Simulation summary

r2SCAN meta-GGA gives HfSe$_{2}$O$_{6}$ [P2$_{1}$/c, #14] (remark: doubtful: it includes the strain energy of another functional's geometry) an E$_{form}$ of -1.80 eV per atom. GFN1-xTB (tight binding) gives Ge$_{3}$Si$_{5}$ [Amm2, #38] (ε$_{biax}$ = -1% in the (100) plane) (remark: doubtful: the gap is so narrow that the bands may be crossed or inverted) a calculated band-gap energy of 0.12 eV. GW (G0W0@PBE) gives NaNbO3 [Amm2] a calculated band-gap energy of 3.60 eV. Experiment gives NaNbO3 (orthorhombic perovskite, Pbcm) a band gap of 3.45 eV. GGA-PBE predicts that Mg3Cr6Pt5Cd [R3m] has an E$_{form}$ of 0.08 eV per atom. AM05 predicts that Pb2NbTiO6 [P4/mmm] has a N(E) within ~0.2 eV of E$_{F}$ of 0.240 states/eV per atom. GGA-PBEsol gives IrMoWO$_{9}$ [P4mm, #99] (under 3 GPa pressure) (remark: doubtful: the average over energy may be far from the value at the Fermi level itself, and can even change the other way) a N(E) within ~0.4 eV of E$_{F}$ of 0.288 states/eV per atom. SevenNet-0 (machine-learned potential) gives Ga2Al3As4P [R3m] a C$_{44}$ of 28.85 GPa. PBE+D3(BJ) predicts that Al$_{2}$PAs [Pm, #6] has a calculated band-gap energy of 1.24 eV.